DFT results

TiSSe4O12 (P-1) by DFT (r2SCAN) => mass density 3.924 g/cm³, mean NN distance 1.740 angstrom, lattice parameter along the a axis 4.756 angstrom, unit cell dimension b 6.576 angstrom, cell length c 8.340 angstrom, mean distance d_avg of the 6 nearest atoms from the S site 1.945 angstrom